With SevenNet-l3i5 (machine-learned potential), we obtain for BaIrGa2 (P63/mmc) a volume of 24.0 Å³/atom.
Calculations on ZrTaNb6 (Amm2) with r²SCAN yield a volume of 18.6 Å³/atom.